Compound, Space group, Theory, Result
Zn4La, "Cmcm, No. 63", r2SCAN meta-GGA, plasma energy ħω_p 3.82 eV; Fermi velocity v_F (rms) 4.59 ×10⁵ m/s; ρ_0 × λ 17.3 ×10⁻¹⁶ Ω m²; minimum plasma frequency 3.54 eV; maximum Drude plasma frequency 4.28 eV; ρλ product along the best axis 14.0 ×10⁻¹⁶ Ω m²
GaRuLa, "C2/m, No. 12", r2SCAN meta-GGA, plasma energy ħω_p 3.14 eV; Fermi velocity v_F (rms) 3.61 ×10⁵ m/s; ρ_0 × λ 19.4 ×10⁻¹⁶ Ω m²; minimum plasma frequency 2.44 eV; maximum Drude plasma frequency 3.73 eV; ρλ product along the best axis 15.2 ×10⁻¹⁶ Ω m²
Zn2Au5Ca5, "C2/m, No. 12", r2SCAN meta-GGA, plasma energy ħω_p 3.88 eV; Fermi velocity v_F (rms) 5.34 ×10⁵ m/s; ρ_0 × λ 19.1 ×10⁻¹⁶ Ω m²; minimum plasma frequency 3.53 eV; maximum Drude plasma frequency 4.05 eV; ρλ product along the best axis 17.1 ×10⁻¹⁶ Ω m²
La3Ba5Se8, "R-3m, No. 166", r2SCAN+rVV10, plasma energy ħω_p 3.45 eV; Fermi velocity v_F (rms) 6.46 ×10⁵ m/s; ρ_0 × λ 27.4 ×10⁻¹⁶ Ω m²; minimum plasma frequency 3.45 eV; maximum Drude plasma frequency 3.46 eV; ρλ product along the best axis 27.2 ×10⁻¹⁶ Ω m²
NiScC, "P42/mmc, No. 131", r2SCAN meta-GGA, plasma energy ħω_p 3.68 eV; Fermi velocity v_F (rms) 4.03 ×10⁵ m/s; ρ_0 × λ 15.6 ×10⁻¹⁶ Ω m²; minimum plasma frequency 0.84 eV; maximum Drude plasma frequency 4.47 eV; ρλ product along the best axis 10.7 ×10⁻¹⁶ Ω m²
SnLa4PSe2, "P2/m, No. 10", r2SCAN+rVV10, plasma energy ħω_p 3.06 eV; Fermi velocity v_F (rms) 5.91 ×10⁵ m/s; ρ_0 × λ 31.1 ×10⁻¹⁶ Ω m²; minimum plasma frequency 3.02 eV; maximum Drude plasma frequency 3.13 eV; ρλ product along the best axis 30.7 ×10⁻¹⁶ Ω m²
La6PdTe2, P-62m, r2SCAN+rVV10, plasma energy ħω_p 1.69 eV; Fermi velocity v_F (rms) 2.03 ×10⁵ m/s; ρ_0 × λ 39.5 ×10⁻¹⁶ Ω m²; minimum plasma frequency 1.12 eV; maximum Drude plasma frequency 2.46 eV; ρλ product along the best axis 21.6 ×10⁻¹⁶ Ω m²
AlIr2ZrCa, "I-4m2, No. 119", r2SCAN meta-GGA, plasma energy ħω_p 3.45 eV; Fermi velocity v_F (rms) 4.27 ×10⁵ m/s; ρ_0 × λ 19.2 ×10⁻¹⁶ Ω m²; minimum plasma frequency 3.33 eV; maximum Drude plasma frequency 3.67 eV; ρλ product along the best axis 16.1 ×10⁻¹⁶ Ω m²
Y4BSe2S, "I-4m2, No. 119", r2SCAN meta-GGA, plasma energy ħω_p 3.33 eV; Fermi velocity v_F (rms) 6.33 ×10⁵ m/s; ρ_0 × λ 28.8 ×10⁻¹⁶ Ω m²; minimum plasma frequency 2.84 eV; maximum Drude plasma frequency 3.55 eV; ρλ product along the best axis 26.5 ×10⁻¹⁶ Ω m²
IrSe2, C2/m, r2SCAN meta-GGA, plasma energy ħω_p 1.98 eV; Fermi velocity v_F (rms) 3.55 ×10⁵ m/s; ρ_0 × λ 47.6 ×10⁻¹⁶ Ω m²; minimum plasma frequency 1.29 eV; maximum Drude plasma frequency 2.30 eV; ρλ product along the best axis 35.4 ×10⁻¹⁶ Ω m²
FeMgP, "P4/nmm, No. 129", r2SCAN meta-GGA, plasma energy ħω_p 0.54 eV; Fermi velocity v_F (rms) 2.74 ×10⁵ m/s; ρ_0 × λ 523 ×10⁻¹⁶ Ω m²; minimum plasma frequency 0.01 eV; maximum Drude plasma frequency 0.66 eV; ρλ product along the best axis 349 ×10⁻¹⁶ Ω m²
SnFe6V5, "Immm, No. 71", r2SCAN meta-GGA, plasma energy ħω_p 2.76 eV; Fermi velocity v_F (rms) 2.39 ×10⁵ m/s; ρ_0 × λ 17.7 ×10⁻¹⁶ Ω m²; minimum plasma frequency 1.96 eV; maximum Drude plasma frequency 3.09 eV; ρλ product along the best axis 13.4 ×10⁻¹⁶ Ω m²
AlIr6Sc5, "Immm, No. 71", r2SCAN meta-GGA, plasma energy ħω_p 2.19 eV; Fermi velocity v_F (rms) 5.29 ×10⁵ m/s; ρ_0 × λ 58.3 ×10⁻¹⁶ Ω m²; minimum plasma frequency 2.06 eV; maximum Drude plasma frequency 2.26 eV; ρλ product along the best axis 56.8 ×10⁻¹⁶ Ω m²
PtFe4Cr, "F-43m, No. 216", r2SCAN meta-GGA, plasma energy ħω_p 3.85 eV; Fermi velocity v_F (rms) 3.88 ×10⁵ m/s; ρ_0 × λ 15.0 ×10⁻¹⁶ Ω m²; degree of spin polarization of the current 26 %
SrIr2SiAs, I4mm, r2SCAN meta-GGA, plasma energy ħω_p 3.58 eV; Fermi velocity v_F (rms) 5.73 ×10⁵ m/s; ρ_0 × λ 22.5 ×10⁻¹⁶ Ω m²; minimum plasma frequency 3.23 eV; maximum Drude plasma frequency 4.19 eV; ρλ product along the best axis 17.5 ×10⁻¹⁶ Ω m²
Sn4AgPd3Y2, "P-4m2, No. 115", r2SCAN meta-GGA, plasma energy ħω_p 4.99 eV; Fermi velocity v_F (rms) 7.19 ×10⁵ m/s; ρ_0 × λ 14.7 ×10⁻¹⁶ Ω m²; minimum plasma frequency 4.56 eV; maximum Drude plasma frequency 5.19 eV; ρλ product along the best axis 13.6 ×10⁻¹⁶ Ω m²
Sc3Pd2Zn7, R-3m, r2SCAN meta-GGA, plasma energy ħω_p 4.20 eV; Fermi velocity v_F (rms) 4.14 ×10⁵ m/s; ρ_0 × λ 12.8 ×10⁻¹⁶ Ω m²; minimum plasma frequency 4.12 eV; maximum Drude plasma frequency 4.35 eV; ρλ product along the best axis 12.7 ×10⁻¹⁶ Ω m²
Pd8MnAs2, "Cm, No. 8", r2SCAN meta-GGA, plasma energy ħω_p 2.77 eV; Fermi velocity v_F (rms) 3.42 ×10⁵ m/s; ρ_0 × λ 23.4 ×10⁻¹⁶ Ω m²; minimum plasma frequency 2.50 eV; maximum Drude plasma frequency 3.03 eV; ρλ product along the best axis 20.4 ×10⁻¹⁶ Ω m²
Zn6RhNiBa2, "R-3m, No. 166", r2SCAN meta-GGA, plasma energy ħω_p 2.61 eV; Fermi velocity v_F (rms) 3.91 ×10⁵ m/s; ρ_0 × λ 30.2 ×10⁻¹⁶ Ω m²; minimum plasma frequency 2.22 eV; maximum Drude plasma frequency 3.25 eV; ρλ product along the best axis 20.7 ×10⁻¹⁶ Ω m²
Mn8Nb3Ti, "Cm, No. 8", r2SCAN meta-GGA, plasma energy ħω_p 1.54 eV; Fermi velocity v_F (rms) 1.41 ×10⁵ m/s; ρ_0 × λ 32.8 ×10⁻¹⁶ Ω m²; minimum plasma frequency 1.33 eV; maximum Drude plasma frequency 1.66 eV; ρλ product along the best axis 29.4 ×10⁻¹⁶ Ω m²
Ti5TaRh4, P4/mmm, r2SCAN meta-GGA, plasma energy ħω_p 4.46 eV; Fermi velocity v_F (rms) 3.56 ×10⁵ m/s; ρ_0 × λ 9.22 ×10⁻¹⁶ Ω m²; minimum plasma frequency 1.95 eV; maximum Drude plasma frequency 5.28 eV; ρλ product along the best axis 6.63 ×10⁻¹⁶ Ω m²
CoSn2 (cobalt distannide), "I4/mcm, No. 140", r2SCAN meta-GGA, plasma energy ħω_p 3.66 eV; Fermi velocity v_F (rms) 5.52 ×10⁵ m/s; ρ_0 × λ 21.7 ×10⁻¹⁶ Ω m²; minimum plasma frequency 3.65 eV; maximum Drude plasma frequency 3.68 eV; ρλ product along the best axis 20.5 ×10⁻¹⁶ Ω m²
ZnAu2Mg3, "P4/mmm, No. 123", r2SCAN meta-GGA, plasma energy ħω_p 7.79 eV; Fermi velocity v_F (rms) 12.3 ×10⁵ m/s; ρ_0 × λ 10.3 ×10⁻¹⁶ Ω m²; minimum plasma frequency 7.20 eV; maximum Drude plasma frequency 8.07 eV; ρλ product along the best axis 9.81 ×10⁻¹⁶ Ω m²
CoNi4O8, "C2/m, No. 12", r2SCAN+U, plasma energy ħω_p 2.36 eV; Fermi velocity v_F (rms) 4.23 ×10⁵ m/s; ρ_0 × λ 38.9 ×10⁻¹⁶ Ω m²; minimum plasma frequency 2.17 eV; maximum Drude plasma frequency 2.46 eV; ρλ product along the best axis 36.9 ×10⁻¹⁶ Ω m²
PtPd14Te, "Amm2, No. 38", r2SCAN meta-GGA, plasma energy ħω_p 2.87 eV; Fermi velocity v_F (rms) 1.91 ×10⁵ m/s; ρ_0 × λ 13.6 ×10⁻¹⁶ Ω m²; minimum plasma frequency 2.14 eV; maximum Drude plasma frequency 3.21 eV; ρλ product along the best axis 11.1 ×10⁻¹⁶ Ω m²
Al4Pd2La3, "C2/m, No. 12", r2SCAN meta-GGA, plasma energy ħω_p 2.91 eV; Fermi velocity v_F (rms) 3.31 ×10⁵ m/s; ρ_0 × λ 21.4 ×10⁻¹⁶ Ω m²; minimum plasma frequency 2.64 eV; maximum Drude plasma frequency 3.05 eV; ρλ product along the best axis 20.3 ×10⁻¹⁶ Ω m²
TiRhPdSe4, "Cm, No. 8", r2SCAN meta-GGA, plasma energy ħω_p 2.70 eV; Fermi velocity v_F (rms) 3.17 ×10⁵ m/s; ρ_0 × λ 23.4 ×10⁻¹⁶ Ω m²; minimum plasma frequency 2.04 eV; maximum Drude plasma frequency 3.06 eV; ρλ product along the best axis 20.1 ×10⁻¹⁶ Ω m²
La5Sb3, "P63/mcm, No. 193", r2SCAN+rVV10, plasma energy ħω_p 2.41 eV; Fermi velocity v_F (rms) 3.13 ×10⁵ m/s; ρ_0 × λ 30.9 ×10⁻¹⁶ Ω m²; minimum plasma frequency 1.86 eV; maximum Drude plasma frequency 3.25 eV; ρλ product along the best axis 18.1 ×10⁻¹⁶ Ω m²
Bi2Ag5O6, "P-31m, No. 162", r2SCAN meta-GGA, plasma energy ħω_p 1.45 eV; Fermi velocity v_F (rms) 2.03 ×10⁵ m/s; ρ_0 × λ 49.4 ×10⁻¹⁶ Ω m²; minimum plasma frequency 1.38 eV; maximum Drude plasma frequency 1.59 eV; ρλ product along the best axis 43.3 ×10⁻¹⁶ Ω m²
Y5Ge3S, P63/mcm, r2SCAN meta-GGA, plasma energy ħω_p 1.61 eV; Fermi velocity v_F (rms) 2.30 ×10⁵ m/s; ρ_0 × λ 47.6 ×10⁻¹⁶ Ω m²; minimum plasma frequency 1.54 eV; maximum Drude plasma frequency 1.73 eV; ρλ product along the best axis 39.3 ×10⁻¹⁶ Ω m²
FeCa2O4, "I41/acd, No. 142", r2SCAN+U, plasma energy ħω_p 2.18 eV; Fermi velocity v_F (rms) 4.83 ×10⁵ m/s; ρ_0 × λ 52.7 ×10⁻¹⁶ Ω m²; minimum plasma frequency 0.82 eV; maximum Drude plasma frequency 2.61 eV; ρλ product along the best axis 37.6 ×10⁻¹⁶ Ω m²
Zn5IrSc6, "Cmmm, No. 65", r2SCAN meta-GGA, plasma energy ħω_p 3.39 eV; Fermi velocity v_F (rms) 3.72 ×10⁵ m/s; ρ_0 × λ 16.5 ×10⁻¹⁶ Ω m²; minimum plasma frequency 3.01 eV; maximum Drude plasma frequency 3.80 eV; ρλ product along the best axis 13.4 ×10⁻¹⁶ Ω m²